| Formula | Symmetry | Case | Method | Remark | Result |
|---|---|---|---|---|---|
| RuNiGe4 | Fmmm | - | r2SCAN+rVV10 | - | DOS within ~0.4 eV of E_F 0.393 states/eV per atom |
| Ti6GeSi2 | P-62m | (10-10) surface, 11.9 Å film | GGA-PBEsol | - | surface formation energy 2.57 J m⁻² |
| TaW4Mo3 | Pmmm | neutral V(W) defect (next to 4 Mo and 4 Ta), 32-atom cell | GGA-PBEsol | - | DOS within ~0.4 eV of E_F 0.522 states/eV per atom |
| In6TeS2Se3 | P3m1 | - | r2SCAN+D3(BJ) | - | calculated largest spacing between adjacent energy levels near the Fermi level 0.717 eV; calculated energy gap between occupied and unoccupied states 0.717 eV |
| beryllium diphosphide | P2_1/c | (0 0 1) face, 10.3 Å film | DFT-LDA | - | electron affinity 5.03 eV |
| ZrTi4Ir | C2/m | Hf(Ti) defect (13-fold site), 1 in 24 | GGA-PBEsol | - | DOS within ~0.4 eV of E_F 1.216 states/eV per atom |
| TiPtSi2 | Pmn21 | (100) surface, 10.0 Å film | HSE06 hybrid DFT | doubtful: it includes the strain energy of another functional's geometry | surface formation energy 1.11 J m⁻² |
| CeRu2P2 | I4/mmm | - | BLYP | doubtful: it includes the strain energy of another functional's geometry | formation energy -0.83 eV/atom |
| VMo6 | R-3m | (0001) face, 18.8 Å film | r2SCAN meta-GGA | - | surface formation energy 3.20 J m⁻² |
| InAlPAs | P2221 | - | r2SCAN meta-GGA | - | V/N 24.2 Å³ per atom |
| Pb4SnSeTe4 | R-3m | Ge(Sn) defect, 1 in 4 | HSE06 hybrid DFT | - | energy of substitution 0.64 eV |
| TiAuAl | P-6m2 | - | HSE06 hybrid DFT | - | calculated band gap 0.00 eV |